Calculated properties

Crystal & Symmetry & System & Method & Remark & Result \\
\hline
alpha-GaN & - & ($\mathrm{Mn_{Ga}}$ + $\mathrm{S_{N}}$) complex, net spin 4 μB at charge +1 and 5 μB at charge 0, in a metastable form at charge +1 & DD-r2SCAN & such values missed their lab check & vertical emission energy for radiative electron capture at charge state +1 1.63 eV; vertical photoionization energy for electron emission from charge state 0 3.01 eV; vertical PL energy, valence band hole captured by the defect at q = 0 0.68 eV; E$_{abs}$ for hole photoemission to the valence band from q = +1 (vertical) 2.06 eV \\
antiferrodistortive O$_3$SrTi & - & point defect $\mathrm{Hg_{Ti}}$, net spin 0 μB at charge +2 and 1 μB at charge +1 & HSE & one charge is never the lowest (negative U); depends on the cell's size; may include a distortion of the host itself; such energies were too low in their lab check & vertical emission energy for radiative electron capture at charge state +2 0.96 eV; vertical photoionization energy for electron emission from charge state +1 3.32 eV; E$_{abs}$ for hole photoemission to the valence band from q = +2 (vertical) 2.39 eV \\
wurtzite ZnO & P63mc & F on O's site next to a vacancy of Zn, net spin 2 μB at charge +1 and 1 μB at charge 0 & r²SCAN & one charge would lose its carrier to a band; depends on the cell's size; such energies were too low in their lab check & vertical emission energy for radiative electron capture at charge state +1 1.15 eV; E$_{abs}$ for hole photoemission to the valence band from q = +1 (vertical) 0.11 eV \\
monoclinic O$_2$Zr & - & point defect $\mathrm{C_{O}}$, on the O site with 3 Zr neighbours at a mean 2.09 Å, net spin 1 μB at charge +1 and 0 μB at charge 0, in a metastable form at charge 0 & HISS & one charge is never the lowest (negative U); the host also self-traps holes; such values missed their lab check & vertical PL energy, valence band hole captured by the defect at q = 0 3.01 eV; E$_{abs}$ for hole photoemission to the valence band from q = +1 (vertical) 5.25 eV \\